- LiTlSnAs2 (P-4m2): MACE-MPA-0 (machine-learned potential) average volume per atom 31.2 A^3/atom
- AuH4CoO4 (P-1): rVV10 average volume per atom 10.0 A^3/atom